Calculated properties

Formula, Case, Method, Remark, Mean Bader charge before the modification (surface Ta bonded to 1 Cl of the added atoms) [e], Mean Bader charge after the modification (surface Ta bonded to 1 Cl of the added atoms) [e], Mean length of the intact back bonds to N before the modification (surface Ta bonded to 1 Cl of the added atoms) [Å], Mean length of the intact back bonds to N after the modification (surface Ta bonded to 1 Cl of the added atoms) [Å]
"initially bare cubic TaN(100), after replacing 5.2 N per nm² by 3 Cl each", 0.77 nm² cell, r2SCAN+rVV10, "a rebuilt layer, which a real surface needn't reach; r2SCAN+rVV10's magnetism here may be an artefact; the slab may be too thin; the starting surface has a lower form", 1.94, 1.97, 2.198, 2.197